Calculations on W6PtPd (P4/mmm) with DFT-PBEsol (remark: doubtful: it includes the strain energy of another functional's geometry) yield a heat of formation of 0.09 eV/atom.
Calculations on TiNbSi2 (Immm, #71) with PET-MAD-S 1.6 (machine-learned potential) yield a heat of formation of -0.43 eV/atom.
With DFT (LDA), we obtain for honeycomb Na2IrO3 a heat of formation of -1.59 eV/atom.
With DFT-PBEsol, we obtain for CsMgBiH6 (P3m1) a heat of formation of 0.11 eV/atom.
With DFT-PBE, we obtain for Ga3AsSb2 (I-4m2) (remark: doubtful: it includes the strain energy of another functional's geometry) a heat of formation of -0.20 eV/atom.
Calculations on Mg7Ta (Fm-3m, #225) with r2SCAN+rVV10 (remark: doubtful: it includes the strain energy of another functional's geometry) yield a heat of formation of 0.19 eV/atom.
Calculations on Cd2ZnS2Se (P3m1, #156) with DFT-PBEsol yield a heat of formation of -0.62 eV/atom.
Calculations on GaNbS4 (P2/m) with MACE-MPA-0 (machine-learned potential) (remark: doubtful: it includes the strain energy of another functional's geometry) yield a heat of formation of -0.63 eV/atom.
With PBEsol+D3(BJ), we obtain for RbAgO (P4/nmm, #129) (remark: doubtful: it includes the strain energy of another functional's geometry) a heat of formation of -0.22 eV/atom.
Calculations on AuCu3Sb4 (P2/m, #10) with DFT (r2SCAN) (remark: doubtful: it includes the strain energy of another functional's geometry) yield a heat of formation of 0.03 eV/atom.
With DFT-PBE, we obtain for RbAlF4 (P4/mbm, #127) a heat of formation of -3.33 eV/atom.
With PET-MAD-S 1.6 (machine-learned potential), we obtain for Mg2Cd2SeTe3 (R3m, #160) a heat of formation of -0.88 eV/atom.
Calculations on Au2BiSbTe4 (Cc) with DFT-PBEsol (remark: doubtful: it includes the strain energy of another functional's geometry) yield a heat of formation of -0.04 eV/atom.
With PET-OMat-S (machine-learned potential), we obtain for Cs4HfSnCl12 (R-3m, #166) a heat of formation of -1.98 eV/atom.
With DFT (r2SCAN), we obtain for Cs4SeS4 (P-43m) (remark: doubtful: it includes the strain energy of another functional's geometry) a heat of formation of -0.85 eV/atom.
With DFT-PBEsol, we obtain for SnGe5 (P21, #4) a heat of formation of 0.11 eV/atom.
Calculations on Ba2SrZr3O9 (Pmm2, #25) with MACE-MPA-0 (machine-learned potential) yield a heat of formation of -3.37 eV/atom.
Calculations on Zr2SeTe3 (P-3m1, #164) (P-3m1-ordered, unlike-pair fraction 5%) with DFT (LDA) (remark: doubtful: it includes the strain energy of another functional's geometry) yield a heat of formation of -0.92 eV/atom.
Calculations on Sn2SSe3 (P3m1, #156) with PBE+D3(BJ) yield a heat of formation of -0.18 eV/atom.
With DFT-PBE, we obtain for PbCdO2 (P4/nmm, #129) (remark: doubtful: it includes the strain energy of another functional's geometry) a heat of formation of -0.92 eV/atom.
With PW91, we obtain for SrAl2ZrO6 (R32, #155) (remark: doubtful: it includes the strain energy of another functional's geometry) a heat of formation of -3.03 eV/atom.
Calculations on GeSb2Se4 (R-3m, #166) with DFT (r2SCAN) yield a heat of formation of 0.02 eV/atom.
With RPBE, we obtain for PdCo2Pt3Ni2 (P4mm, #99) a heat of formation of -0.07 eV/atom.
With DFT-PBE, we obtain for Zr2Cd (I4/mmm, #139) (remark: doubtful: it includes the strain energy of another functional's geometry) a heat of formation of -0.15 eV/atom.
With PBE+U, we obtain for Li4CoTeO6 (C2, #5) a heat of formation of -2.00 eV/atom.
Calculations on HfZrNbN3 (P3m1, #156) with DFT-PBE yield a heat of formation of -1.49 eV/atom.
With PW91, we obtain for InGaO3 (R3, #146) (R3-ordered, unlike-pair fraction 88%) (remark: doubtful: it includes the strain energy of another functional's geometry) a heat of formation of -1.75 eV/atom.
Calculations on WMoS2Se2 (P3m1) with LDA+SOC (remark: doubtful: it includes the strain energy of another functional's geometry) yield a heat of formation of -0.83 eV/atom.
With PET-MAD-S 1.6 (machine-learned potential), we obtain for CsRbSnF6 (P3m1, #156) a heat of formation of -3.02 eV/atom.
Calculations on CPb9 (I-4, #82) with DFT (r2SCAN) yield a heat of formation of 0.36 eV/atom.
With r2SCAN+rVV10, we obtain for HfSi3C2Ge2 (P3m1) (remark: doubtful: it includes the strain energy of another functional's geometry) a heat of formation of 0.10 eV/atom.
With LAK, we obtain for CsBaBr3 (Pnma) a heat of formation of -2.48 eV/atom.